Calculated properties

1. Pd3WSe5 [R3]: DFT (PBEsol) formation energy per atom -0.08 eV per atom
2. HfRhSi2 [Pmn21]: PET-OMat-S (machine-learned potential) formation energy per atom -0.72 eV per atom